Simulation summary

compound & space group & system & functional & remark & result \\
\hline
HgMgO$_2$ & Pmmn, #59 & - & PET-OMAD-S (machine-learned potential) & - & volume 12.1 Å³ per atom \\
In5As4Sb & I-4m2 & +0.8% uniaxial strain along [001] & r2SCAN meta-GGA & - & lattice constant a 4.378 Å; lattice constant c 31.16 Å; density 5.536 g/cm³; mean distance to the nearest neighbour 2.674 Å; shortest distance from Sb to its first shell of neighbours 2.793 Å; longest distance from Sb to its first shell of neighbours 2.793 Å \\
GaAl$_2$B$_2$P$_5$ & Cm, #8 & - & SevenNet-0 (machine-learned potential) & - & volume 16.8 Å³ per atom \\
BiRhHf & F$\bar{4}$3m, #216 & constrained to the HfRhSb lattice & HSE06 hybrid DFT & - & theoretical band gap 1.23 eV \\
Al$_8$C$_2$S$_7$O & Cm, #8 & - & DFT (PBEsol) & doubtful: the cell and its end members may not have kept one structure & energy of mixing from Al4CO4 and Al4CS4 in the Cmc21 structure 69.09 meV/atom \\
Cu$_2$NbZrSi$_4$ & P4mm, #99 & - & r2SCAN meta-GGA & - & formation energy -0.50 eV per atom \\
AlCa$_2$GeP & P2$_1$/m, #11 & - & r2SCAN meta-GGA & without LO-TO splitting & highest zone-center phonon frequency 378 cm⁻¹ \\
AuBa$_2$N & R$\bar{3}$m, #166 & - & DFT (PBEsol) & doubtful & hole mass (harmonic mean over directions) 0.446 m_e \\
TaWV2S8 & Pmm2 & +2.4% biaxial strain in the (010) plane & rVV10 & - & density of states within about 0.4 eV of the Fermi level 0.474 states/eV per atom; spin polarisation near the Fermi level -14.96 %; largest spin moment on one atom 1.127 μB; energy relative to the unstrained cell 14.72 meV/atom; mean in-plane stress, positive in tension 5.046 GPa \\
Hf2Mo & C2/m & - & PBEsol+DMFT & - & largest lasting moment of a d shell in the paramagnet 0.149 μB; largest instantaneous moment of a d shell 1.722 μB; mass enhancement of the quasiparticles 1.047 \\
SnCdPb$_2$S$_4$ & R3m, #160 & constrained to the Pb$_2$CdSnSe$_4$ lattice & OFR2 & doubtful: a control may not isolate what it is meant to, or may not be quite as described & theoretical band gap 1.01 eV \\
AlMgSr & P4/nmm, #129 & - & r2SCAN meta-GGA & - & resistivity times mean free path, ρλ (along c) 73.91 10⁻¹⁶ Ω m² \\
Cd$_4$SSe$_2$Te & R3m, #160 & - & r2SCAN+SOC & - & formation energy -0.70 eV per atom \\
CdPb$_2$S$_2$Se & Cm, #8 & (001) plane strained biaxially by +1% & mBEEF & - & energy relative to the unstrained cell 0.724 meV/atom; mean in-plane stress, positive in tension 0.494 GPa \\
FeGa$_2$Zr$_6$N$_3$ & C2/m, #12 & - & r2SCAN meta-GGA & - & formation energy -1.12 eV per atom \\
PdV$_3$Ti$_2$ & R$\bar{3}$m, #166 & - & TM & - & density of states within about 0.2 eV of the Fermi level 0.880 states/eV per atom \\
CdBeSeTe & Pmm2, #25 & +1.5% uniaxial strain parallel to [001] & PBEsol0 & - & theoretical smallest direct gap 2.347 eV \\
CuV$_2$Si & P4/mmm, #123 & constrained to the V$_2$CuAl lattice & DFT-LDA & - & density of states within about 0.2 eV of the Fermi level 0.550 states/eV per atom \\
YCsTe$_2$ & P6$_3$/mmc, #194 & - & r2SCAN meta-GGA & - & formation energy -1.68 eV per atom \\
Al$_3$NiRu$_2$ & Cmmm, #65 & - & HSE06 hybrid DFT & - & formation energy -0.92 eV per atom \\
BaLaTe2 & R-3m & - & DFT (PBEsol) & - & resistivity times mean free path, ρλ (mean over directions) 22.63 10⁻¹⁶ Ω m²; resistivity times mean free path, ρλ (in the basal plane) 22.36 10⁻¹⁶ Ω m²; resistivity times mean free path, ρλ (along c) 23.18 10⁻¹⁶ Ω m²; Poisson's ratio (Hill average) 0.282; longitudinal speed of sound in a polycrystal 3.542 km/s; transverse speed of sound in a polycrystal 1.951 km/s \\
BaAuSn2Ge & I4mm & - & HSE06 hybrid DFT & - & density of states within about 0.4 eV of the Fermi level 0.225 states/eV per atom; highest zone-centre vibration of the computed cell 196.4 cm⁻¹; energy of mixing from BaAuSn3 and BaAuGe3 in the I4mm structure 6.703 meV/atom \\
GaZr$_2$Mg & P4/mmm, #123 & - & r2SCAN meta-GGA & - & resistivity at 300 K 34.5 μΩ cm \\
TlLi$_2$Cl$_3$ & Immm, #71 & - & DFT (PBEsol) & - & hole mass (harmonic mean over directions) 0.758 m_e; shear modulus (Hill average) 13.25 GPa; Young's modulus (Hill average) 34.56 GPa; Poisson's ratio (Hill average) 0.304; longitudinal speed of sound in a polycrystal 3.376 km/s \\